DFT results

When tetragonal ordered Ba3Si0.5Ge0.5O5 (I-42m) is calculated with HSE06@PBE, the calculated E_gap is 4.93 eV. When a (0001) film of Si3N4 (about 7 Å thick, with P for the outermost N) is calculated with HSE06@PBE, the calculated E_gap is 2.81 eV. We ran HSE06@PBE on the (100) surface of Te8S (C2) (11.0 Å film) (remark: doubtful: the k-points may have missed a band edge, or a crossing of bands) and found that its calculated E_gap is 1.29 eV. When orthorhombic ordered HgS0.4Se0.4Te0.2 (Imm2) is calculated with DFT (PBE), the calculated E_gap is 0.00 eV.